Calculated properties

ordered Hf0.5Zr0.5N in P3m1 was studied in AM05 (remark: doubtful: it includes the strain energy of another functional's geometry), where its enthalpy of formation equals -1.87 eV per atom.

Within DFT (PBEsol), LaNbC2 in P4/mmm is found to have an enthalpy of formation of 0.18 eV per atom.

Within DFT (PBE), CaBi2O6 in P4_2/mnm is found to have an enthalpy of formation of -1.24 eV per atom.

Ga2AlN3 in Cm was studied in SCAN (remark: doubtful: it includes the strain energy of another functional's geometry), where its enthalpy of formation equals -0.91 eV per atom.

AgInPt3O8 in R3m was studied in PW91, where its enthalpy of formation equals -0.68 eV per atom.

Within DFT (PBEsol), Mo2TiN3 in P-6m2 is found to have an enthalpy of formation of -0.98 eV per atom.

Within PET-OMat-S (machine-learned potential), Fe2Co4ZnSi in R-3m is found to have an enthalpy of formation of -0.25 eV per atom.

GeC in P3m1 was studied in WC (remark: doubtful: it includes the strain energy of another functional's geometry), where its enthalpy of formation equals 0.42 eV per atom.